Computed values

| Formula | Space group | Method | Elastic stiffness constant C44 [GPa] | Orientationally averaged unscreened plasma frequency [eV] | Unscreened plasma energy in the basal plane [eV] | c-axis Drude plasma frequency [eV] | Directionally averaged resistivity–mean free path product [10⁻¹⁶ Ω m²] | Basal-plane ρλ [10⁻¹⁶ Ω m²] |
|---|---|---|---|---|---|---|---|---|
| Ag2 Au1 Sn1 | P3m1, no. 156 | GGA-PBEsol | -3.09 | 8.411 | 8.829 | 7.505 | 9.057 | 8.118 |